DFT results

When AgCuZnGeTe4 (I-4) is calculated with HSE06 hybrid DFT, the cell volume per atom is 29.1 Å^3/atom.
We ran r2SCAN meta-GGA on Ge5Te6 (C2/c) (no spin) and found that its cell volume per atom is 31.9 Å^3/atom.
When Ca2CoTaO6 (P21/m, no. 11) is calculated with r2SCAN meta-GGA, the cell volume per atom is 11.6 Å^3/atom.
We ran r2SCAN+rVV10 on SrPtSi (P213) and found that its cell volume per atom is 22.8 Å^3/atom.